Simulation summary

compound  system  functional  remark  result
hydrogenated amorphous silicon carbide (SiC:H) with 42% H (modelled as Si40C44H60)  reaction Si-Si + HF → Si-F + H-Si of one molecule with one Si-Si bond, at one 2.4 Å bond picked as typical, with the attacked Si bonded to 1 H, 1 C and 2 Si, and the leaving Si to 3 C and 1 Si at angles of 89°, 111° and 119° to the bond  transition-state theory on r²SCAN+rVV10  not checked against measurements; the glass is a bond-switching model; other bonds change too; the highest of 2 saddles; no tunnelling or back reaction  log10 of the prefactor in s⁻¹ (including the zero-point term, 900 °C) 12.7
GeO2 with an amorphous structure  reaction Ge-O + H2O → Ge-OH + H-O of one molecule with one Ge-O bond, for cleavage of one 1.75 Å bond selected for a low transition-state energy, where the attacked Ge has 4 O neighbors and the departing O has 2 Ge neighbors, with an Ge–O–Ge angle of 126°  transition-state theory on r²SCAN+rVV10  not checked against measurements; a learned potential made the glass; no tunnelling or back reaction  log10 of the prefactor in s⁻¹ (including the zero-point term, 25 °C) 14.5; log10 of the rate constant in s⁻¹ (once the molecule is beside the bond, 400 °C) 8.7; log10 of the rate per bond in s⁻¹ (in equilibrium with the gas at 1 bar, 400 °C) 5.7; log10 of the prefactor in s⁻¹ (including the zero-point term, 400 °C) 13.5; log10 of the rate constant in s⁻¹ (once the molecule is beside the bond, 900 °C) 10.4; log10 of the rate per bond in s⁻¹ (in equilibrium with the gas at 1 bar, 900 °C) 5.4
Si2N2O with an amorphous structure  reaction Si-O + H2 → Si-H + H-O of one molecule with one Si-O bond, single site chosen for a low-energy transition state: bond length 1.64 Å, Si under attack with 1 O and 3 N neighbors, departing O with 2 Si neighbors and a bond angle of 115°  transition-state theory on r²SCAN+rVV10  not checked against measurements; a learned potential made the glass; the attacked bond doesn't fully break; no tunnelling or back reaction  log10 of the prefactor in s⁻¹ (including the zero-point term, 900 °C) 12.0
SiO2 with an amorphous structure  reaction Si-O + H2S → Si-SH + H-O of one molecule with one Si-O bond, attack at the Si of one SiO4 unit, 1.64 Å bond picked for low final-state energy, leaving O shared by 2 Si with a bridging angle of 128°  transition-state theory on r²SCAN+rVV10  not checked against measurements; a learned potential made the glass; no tunnelling or back reaction  log10 of the prefactor in s⁻¹ (including the zero-point term, 900 °C) 12.4
hydrogenated amorphous silicon carbonitride (SiCN:H) with 21% H (modelled as Si46N32C26H28)  reaction Si-H + NH3 → Si-NH2 + H2 of one molecule with one Si-H bond, at one 1.48 Å bond picked as typical, with the attacked Si bonded to 1 H, 1 N and 2 C, and the leaving H to 1 Si  transition-state theory on r²SCAN+rVV10  not checked against measurements; the glass is a bond-switching model; no tunnelling or back reaction  log10 of the prefactor in s⁻¹ (including the zero-point term, 25 °C) 13.6; log10 of the prefactor in s⁻¹ (including the zero-point term, 400 °C) 12.4; log10 of the prefactor in s⁻¹ (including the zero-point term, 900 °C) 12.1
fluorosilicate glass (SiOF) with 7% F (modelled as Si36F8O68)  reaction Si-O + H2O → Si-OH + H-O of one molecule with one Si-O bond, at one 1.62 Å bond picked for a low transition state, with the attacked Si bonded to 1 F and 3 O, and the leaving O to 2 Si at an angle of 135° to the bond  transition-state theory on r²SCAN+rVV10  not checked against measurements; the glass is a bond-switching model; no tunnelling or back reaction  log10 of the prefactor in s⁻¹ (including the zero-point term, 900 °C) 11.2
hydrogenated a-SiCN containing 39 atom % H (Si36N22C28H54 supercell)  reaction Si-H + H2S → Si-SH + H2 of one molecule with one Si-H bond, at one 1.49 Å bond picked as typical, with the attacked Si bonded to H at 1.49, N at 1.73, N at 1.78 and C at 1.95 Å, and the leaving H to 1 Si  transition-state theory on r²SCAN+rVV10  not checked against measurements; the glass is a bond-switching model; no tunnelling or back reaction  log10 of the prefactor in s⁻¹ (including the zero-point term, 25 °C) 12.0; log10 of the rate constant in s⁻¹ (once the molecule is beside the bond, 400 °C) -5.3; log10 of the rate per bond in s⁻¹ (in equilibrium with the gas at 1 bar, 400 °C) -8.5; log10 of the prefactor in s⁻¹ (including the zero-point term, 400 °C) 11.5; log10 of the rate constant in s⁻¹ (once the molecule is beside the bond, 900 °C) 1.8; log10 of the rate per bond in s⁻¹ (in equilibrium with the gas at 1 bar, 900 °C) -2.4
organosilicate glass (SiCOH) with CH3/Si = 2/3 (Si27C18O45H54 model)  reaction Si-CH3 + CH3OH → Si-OCH3 + CH4 of one molecule with one Si-CH3 bond, single typical site: bond length 1.85 Å, Si under attack with 3 O and 1 C neighbors, departing C with 3 H and 1 Si neighbors and angles to the bond of 111°, 111° and 111°  transition-state theory on r²SCAN+rVV10  not checked against measurements; the glass is a bond-switching model; no tunnelling or back reaction  log10 of the prefactor in s⁻¹ (including the zero-point term, 25 °C) 14.7; log10 of the rate constant in s⁻¹ (once the molecule is beside the bond, 400 °C) -3.1; log10 of the rate per bond in s⁻¹ (in equilibrium with the gas at 1 bar, 400 °C) -8.8; log10 of the prefactor in s⁻¹ (including the zero-point term, 400 °C) 13.6; log10 of the rate constant in s⁻¹ (once the molecule is beside the bond, 900 °C) 3.7; log10 of the rate per bond in s⁻¹ (in equilibrium with the gas at 1 bar, 900 °C) -3.0
non-crystalline SiOCN with 11 atom % H (represented by Si40O40N18C10H14)  reaction Si-C + H2O → Si-OH + H-C of one molecule with one Si-C bond, a single 1.98 Å bond, picked for its low TS energy, between the attacked Si (bound to 3 O, 1 C) and the leaving C (bound to 2 H, 2 Si, angles to the bond 101°, 102°, 140°)  transition-state theory on r²SCAN+rVV10  not checked against measurements; the glass is a bond-switching model; no tunnelling or back reaction  log10 of the prefactor in s⁻¹ (including the zero-point term, 900 °C) 14.1
OSG (SiCOH) with a Si-CH2-Si to Si-O-Si ratio of 1:3 (Si32C16O48H32 cell)  reaction Si-O + NH3 → Si-NH2 + H-O of one molecule with one Si-O bond, for cleavage of one 1.62 Å bond selected for a low transition-state energy, where the attacked Si has 4 O neighbors and the departing O has 2 Si neighbors, with an Si–O–Si angle of 135°  transition-state theory on r²SCAN+rVV10  not checked against measurements; the glass is a bond-switching model; no tunnelling or back reaction  log10 of the prefactor in s⁻¹ (including the zero-point term, 25 °C) 14.3; log10 of the rate constant in s⁻¹ (once the molecule is beside the bond, 400 °C) 3.1; log10 of the rate per bond in s⁻¹ (in equilibrium with the gas at 1 bar, 400 °C) -4.0; log10 of the prefactor in s⁻¹ (including the zero-point term, 400 °C) 13.4; log10 of the rate constant in s⁻¹ (once the molecule is beside the bond, 900 °C) 7.2; log10 of the rate per bond in s⁻¹ (in equilibrium with the gas at 1 bar, 900 °C) 0.0
SrTiO3 with an amorphous structure  reaction Ti-O + H2O → Ti-OH + H-O of one molecule with one Ti-O bond, attack on Ti with 5 O ligands, at one bond of length 1.8 Å selected for a low TS, leaving O attached to 1 Ti and 3 Sr at 100°, 100° and 106° relative to the bond  transition-state theory on r²SCAN+rVV10  not checked against measurements; a learned potential made the glass; other bonds change too; includes the molecule's move from another atom, where it may react more easily; rough, as the saddle's unstable mode wasn't resolved; the attacked bond doesn't fully break; a higher saddle may lie on the way; no tunnelling or back reaction  log10 of the prefactor in s⁻¹ (including the zero-point term, 25 °C) 13.0; log10 of the prefactor in s⁻¹ (including the zero-point term, 400 °C) 13.2; log10 of the prefactor in s⁻¹ (including the zero-point term, 900 °C) 13.4
low-k organosilicate glass (SiCOH) with a 1:1 CH3:Si ratio (Si22C22O33H66 supercell)  reaction Si-O + NH3 → Si-NH2 + H-O of one molecule with one Si-O bond, attack at the Si of one SiO3C1 unit, 1.62 Å bond taken as typical, leaving O shared by 2 Si with a bridging angle of 150°  transition-state theory on r²SCAN+rVV10  not checked against measurements; the glass is a bond-switching model; no tunnelling or back reaction  log10 of the prefactor in s⁻¹ (including the zero-point term, 900 °C) 11.5
Hf2Si2O5N2 with an amorphous structure  reaction Hf-N + H2O → Hf-OH + H-N of one molecule with one Hf-N bond, at one 2.08 Å bond picked for a low transition state and for a low product, with the attacked Hf bonded to 3 N and 2 O, and the leaving N to 1 Si and 2 Hf at angles of 97° and 117° to the bond  transition-state theory on r²SCAN+rVV10  not checked against measurements; a learned potential made the glass; other bonds change too; includes the molecule's move from another atom, where it may react more easily; the attacked bond doesn't fully break; no tunnelling or back reaction  log10 of the prefactor in s⁻¹ (including the zero-point term, 25 °C) 14.7; log10 of the prefactor in s⁻¹ (including the zero-point term, 400 °C) 13.8; log10 of the prefactor in s⁻¹ (including the zero-point term, 900 °C) 13.6
phosphosilicate glass (P/Si molar ratio 0.125, simulated as Si32P4O74)  reaction P=O + H2O → P(OH)-OH of one molecule with one P=O bond, at one 1.45 Å bond chosen for a low-energy saddle point, where the P under attack has 4 O neighbours and the O of the double bond has 1 P  transition-state theory on r²SCAN+rVV10  not checked against measurements; the glass is a bond-switching model; no tunnelling or back reaction  log10 of the prefactor in s⁻¹ (including the zero-point term, 900 °C) 12.9
amorphous Si4O5N2  reaction Si-O + H2O → Si-OH + H-O of one molecule with one Si-O bond, at one 1.62 Å bond picked as typical, with the attacked Si bonded to 3 O and 1 N, and the leaving O to 2 Si at an angle of 124° to the bond  transition-state theory on r²SCAN+rVV10  not checked against measurements; a learned potential made the glass; rough, as the saddle's unstable mode wasn't resolved; the attacked bond doesn't fully break; a higher saddle may lie on the way; no tunnelling or back reaction  log10 of the prefactor in s⁻¹ (including the zero-point term, 900 °C) 11.8
La2Si2O7 with an amorphous structure  reaction Si-O + H2O → Si-OH + H-O of one molecule with one Si-O bond, one site chosen for a low-lying TS, bond length 1.59 Å, attacked Si neighbors: 4 O, leaving O neighbors: 1 Si + 2 La, angles to the bond: 105°, 141°  transition-state theory on r²SCAN+rVV10  not checked against measurements; a learned potential made the glass; other bonds change too; includes the molecule's move from another atom, where it may react more easily; rough, as the saddle's unstable mode wasn't resolved; the attacked bond doesn't fully break; a higher saddle may lie on the way; no tunnelling or back reaction  log10 of the prefactor in s⁻¹ (including the zero-point term, 25 °C) 12.1; log10 of the prefactor in s⁻¹ (including the zero-point term, 400 °C) 12.7; log10 of the prefactor in s⁻¹ (including the zero-point term, 900 °C) 12.9